Computed values

With r2SCAN+rVV10, we obtain for ZrCrAs in Pnma an average DOS within approximately ±0.4 eV of the Fermi level of 0.389 states/eV per atom and a maximum site-projected spin moment of 3.020 Bohr magnetons.
With mBEEF, we obtain for Mn5Fe2Ni7 in P4/mmm an average DOS within approximately ±0.4 eV of the Fermi level of 0.611 states/eV per atom, a spin polarization P close to the Fermi level of -53.25 % and a maximum site-projected spin moment of 3.824 Bohr magnetons.
With AM05, we obtain for SnSi₅ in P-3m1 an average DOS within approximately ±0.4 eV of the Fermi level of 0.213 states/eV per atom.
Calculations on Ta₃Nb₂CrC₆ in P3m1 with rSCAN yield an average DOS within approximately ±0.4 eV of the Fermi level of 0.307 states/eV per atom, a spin polarization P close to the Fermi level of -1.92 % and a maximum site-projected spin moment of 2.475 Bohr magnetons.
With TM, we obtain for Mn3PO7 in R3m an average DOS within approximately ±0.4 eV of the Fermi level of 0.320 states/eV per atom, a spin polarization P close to the Fermi level of 99.16 % and a maximum site-projected spin moment of 3.686 Bohr magnetons.
Calculations on Pt3O4 in Pm-3n with SG4 yield an average DOS within approximately ±0.4 eV of the Fermi level of 0.660 states/eV per atom.
With r2SCAN+rVV10, we obtain for LaRu₄Sb₁₂ in Im-3 (uniaxial [001] strain of +1.5%) an average DOS within approximately ±0.4 eV of the Fermi level of 0.515 states/eV per atom.
With HSE06+D3(BJ), we obtain for NbS₂ in P6₃/mmc an average DOS within approximately ±0.4 eV of the Fermi level of 0.480 states/eV per atom.
Calculations on PdAg₂Cu₃Sn₆ in P3m1 with HSE yield an average DOS within approximately ±0.4 eV of the Fermi level of 0.298 states/eV per atom.
With GGA-PBEsol, we obtain for Y₃Sc₂SiTe₅ in C2/m ((010) plane strained biaxially by +0.8%) an average DOS within approximately ±0.4 eV of the Fermi level of 0.298 states/eV per atom, a total energy per atom referenced to zero strain of 1.560 meV atom⁻¹ and an avg. in-plane stress (+ = tension) of 1.056 GPa.
Calculations on Zn₃N₂ in C2/m with DFT-LDA yield an average DOS within approximately ±0.4 eV of the Fermi level of 0.034 states/eV per atom.
With BEEF-vdW, we obtain for SnCu₃O₄ in Pmm2 an average DOS within approximately ±0.4 eV of the Fermi level of 0.663 states/eV per atom, a spin polarization P close to the Fermi level of -11.74 % and a maximum site-projected spin moment of 0.177 Bohr magnetons.